Calculated properties

the gas-phase dissociative electron attachment e⁻ + GaMe2(iBu) → GaMe2 + iBu⁻ was studied in CCSD(T)//ωB97X-D3(BJ) (remark: not checked against measurements), where its 0 K thermochemical threshold energy equals 3.08 eV.